Calculations on CsSrTlCl6 (P312) with PBEsol yield a bulk modulus of 12 GPa.

Calculations on Zn2SeCl2 (C2/m) with r²SCAN+D3(BJ) yield a lattice parameter a of 6.304 angstrom, a b lattice parameter of 3.637 angstrom, a lattice parameter c of 8.804 angstrom, a crystal density of 4.617 g cm⁻³, a mean nearest-neighbour distance of 2.510 angstrom and a Se–neighbour distance averaged over the 6 closest atoms of 2.613 angstrom.